First-principles data

gas-phase dissociative ionization e⁻ + ZnEt(NMe2) → ZnEt + NMe2⁺ + 2 e⁻ by r2SCAN-D4//ωB97X-D3(BJ) (remark: not checked against measurements; a ground state's spin is unsure; the ion is taken intact, though it has a lower isomer) → thermochemical reaction threshold ΔE(0 K) 11.29 eV
gas-phase dissociative ionization e⁻ + tBuOH → OtBu⁺ (rearranged) + H + 2 e⁻, parent molecule: tert-butanol by r2SCAN-D4//ωB97X-D3(BJ) → thermochemical reaction threshold ΔE(0 K) 10.18 eV
gas-phase dissociative ionization e⁻ + InMe(CF3) → InMe⁺ + CF3 + 2 e⁻ by ωB97M-V//ωB97X-D3(BJ) (remark: not checked against measurements) → thermochemical reaction threshold ΔE(0 K) 8.67 eV
gas-phase dissociative electron attachment e⁻ + SbMe2 → SbMe + CH3⁻ by r2SCAN-D4//ωB97X-D3(BJ) (remark: not checked against measurements) → thermochemical reaction threshold ΔE(0 K) 2.23 eV
TaF2(NH2)⁻ formation by electron attachment to gas-phase TaF3(NH2) with loss of a neutral fluorine atom by CCSD(T)//ωB97X-D3(BJ) (remark: not checked against measurements) → thermochemical reaction threshold ΔE(0 K) 5.02 eV
electron-induced dipolar dissociation of gaseous CF3CN into CF3C⁻ and N⁺, parent molecule: trifluoroacetonitrile by CCSD(T)//ωB97X-D3(BJ) (remark: not checked against measurements) → thermochemical reaction threshold ΔE(0 K) 21.14 eV
process MnF(g) + e⁻ → Mn(g) + F⁺(g) + 2e⁻ by B2GP-PLYP-D3(BJ)//ωB97X-D3(BJ) (remark: not checked against measurements) → thermochemical reaction threshold ΔE(0 K) 21.87 eV
the gas-phase dissociative ionization e⁻ + CF3O → CF3⁺ + O + 2 e⁻, parent molecule: trifluoromethoxy radical by CCSD(T)//ωB97X-D3(BJ) (remark: not checked against measurements) → thermochemical reaction threshold ΔE(0 K) 13.18 eV
gas-phase dissociative electron attachment e⁻ + MgCl(NHtBu) → Mg(NHtBu) + Cl⁻ by PBE0-D3(BJ)//ωB97X-D3(BJ) (remark: not checked against measurements) → thermochemical reaction threshold ΔE(0 K) 1.23 eV
F-atom loss on electron ionization of gaseous ReOF4 (products: ReOF3⁺ + F + 2 e⁻) by PBE0-D3(BJ)//ωB97X-D3(BJ) (remark: not checked against measurements) → thermochemical reaction threshold ΔE(0 K) 14.28 eV
the gas-phase dissociative ionization e⁻ + GaEt3 → GaEt2⁺ + C2H5 + 2 e⁻ by r2SCAN-D4//ωB97X-D3(BJ) (remark: not checked against measurements) → thermochemical reaction threshold ΔE(0 K) 8.56 eV
gas-phase dissociative ionization e⁻ + InMe2(OiPr) → InMe2 + OiPr⁺ (rearranged) + 2 e⁻ by B2GP-PLYP-D3(BJ)//ωB97X-D3(BJ) (remark: not checked against measurements) → thermochemical reaction threshold ΔE(0 K) 9.11 eV
the gas-phase ion-pair formation e⁻ + Mo(CO)2(NH3) → Mo(CO)2⁻ + NH3⁺ + e⁻ by CCSD(T)//ωB97X-D3(BJ) (remark: not checked against measurements; some of this molecule's thresholds have a large triples correction; a ground state's spin is unsure) → thermochemical reaction threshold ΔE(0 K) 10.05 eV
gas-phase dissociative ionization e⁻ + Se(OH)(OEt) → Se(OH)⁺ + OEt + 2 e⁻ by r2SCAN-D4//ωB97X-D3(BJ) (remark: not checked against measurements; a structure keeps a stray imaginary mode) → thermochemical reaction threshold ΔE(0 K) 11.33 eV
gas-phase dissociative electron attachment e⁻ + HfF(NMe2) → HfF⁻ + NMe2 by r2SCAN-D4//ωB97X-D3(BJ) (remark: not checked against measurements) → thermochemical reaction threshold ΔE(0 K) 3.38 eV
gas-phase negative ion formation via e⁻ + HfF3(OH) → HfF2(OH) + F⁻ by CCSD(T)//ωB97X-D3(BJ) (remark: not checked against measurements) → thermochemical reaction threshold ΔE(0 K) 3.61 eV
gas-phase dissociative ionization e⁻ + LuMe → Lu + CH3⁺ + 2 e⁻ by PBE0-D3(BJ)//ωB97X-D3(BJ) (remark: not checked against measurements; an atom's spin-orbit lowering may be too small) → thermochemical reaction threshold ΔE(0 K) 13.09 eV
O-atom loss on electron ionization of gaseous FeO(OH) (products: Fe(OH)⁺ + O + 2 e⁻) by ωB97M-V//ωB97X-D3(BJ) (remark: not checked against measurements; unsure, as CCSD(T) disagrees; a ground state's spin is unsure) → thermochemical reaction threshold ΔE(0 K) 11.79 eV
polar dissociation of an isolated Si(NCO)2 molecule to Si(NCO)⁺ and NCO⁻ by electron impact by CCSD(T)//ωB97X-D3(BJ) (remark: not checked against measurements) → thermochemical reaction threshold ΔE(0 K) 8.07 eV
the gas-phase ion-pair formation e⁻ + InCl(AsH3) → In(AsH3)⁺ + Cl⁻ + e⁻ by PBE0-D3(BJ)//ωB97X-D3(BJ) (remark: not checked against measurements) → thermochemical reaction threshold ΔE(0 K) 6.18 eV
gas-phase ion-pair dissociation e⁻ + PO2 → PO⁺ + O⁻ + e⁻ by CCSD(T)//ωB97X-D3(BJ) (remark: not checked against measurements) → thermochemical reaction threshold ΔE(0 K) 12.06 eV
gas-phase ion-pair formation e⁻ + SiH2(SMe) → SiH(SMe)⁺ + H⁻ + e⁻ by r2SCAN-D4//ωB97X-D3(BJ) (remark: not checked against measurements) → thermochemical reaction threshold ΔE(0 K) 10.00 eV
the gas-phase dissociative ionization e⁻ + TaCl4(NC4H8) → TaCl4⁺ + NC4H8 + 2 e⁻, ligand: pyrrolidino by ωB97M-V//ωB97X-D3(BJ) (remark: not checked against measurements) → thermochemical reaction threshold ΔE(0 K) 10.50 eV
the gas-phase dissociative electron attachment e⁻ + InMe2(vinyl) → InMe2 + C2H3⁻ by B2GP-PLYP-D3(BJ)//ωB97X-D3(BJ) (remark: not checked against measurements) → thermochemical reaction threshold ΔE(0 K) 2.46 eV
F-atom loss on electron ionization of gaseous RuF(CO)3 (products: Ru(CO)3⁺ + F + 2 e⁻) by ωB97M-V//ωB97X-D3(BJ) (remark: not checked against measurements) → thermochemical reaction threshold ΔE(0 K) 11.53 eV
the gas-phase dissociative ionization e⁻ + TaH2F → TaHF⁺ + H + 2 e⁻ by ωB97M-V//ωB97X-D3(BJ) (remark: not checked against measurements) → thermochemical reaction threshold ΔE(0 K) 10.87 eV
electron-attachment-induced NH2 loss from gas-phase Sc(NH2)2 giving Sc(NH2)⁻ by B2GP-PLYP-D3(BJ)//ωB97X-D3(BJ) (remark: not checked against measurements) → thermochemical reaction threshold ΔE(0 K) 3.54 eV
gas-phase ion-pair dissociation e⁻ + GeOF2 → GeF2⁺ + O⁻ + e⁻ by r2SCAN-D4//ωB97X-D3(BJ) (remark: not checked against measurements) → thermochemical reaction threshold ΔE(0 K) 12.93 eV
gas-phase dissociative ionization e⁻ + AlBr3(NHMe2) → AlBr3⁺ + HNMe2 + 2 e⁻ by CCSD(T)//ωB97X-D3(BJ) (remark: not checked against measurements) → thermochemical reaction threshold ΔE(0 K) 12.41 eV
the gas-phase dissociative ionization e⁻ + HfCp2F2 → HfCpF2⁺ + Cp + 2 e⁻ by B2GP-PLYP-D3(BJ)//ωB97X-D3(BJ) (remark: not checked against measurements) → thermochemical reaction threshold ΔE(0 K) 10.87 eV
the gas-phase dissociative electron attachment e⁻ + allyl → CH2=C=CH2 + H⁻, parent molecule: allyl radical by CCSD(T)//ωB97X-D3(BJ) (remark: not checked against measurements) → thermochemical reaction threshold ΔE(0 K) 1.68 eV
dissociative ionization of gaseous SiH2I2 into SiH2I + I⁺ + 2 e⁻ by electron impact by ωB97M-V//ωB97X-D3(BJ) (remark: not checked against measurements) → thermochemical reaction threshold ΔE(0 K) 13.37 eV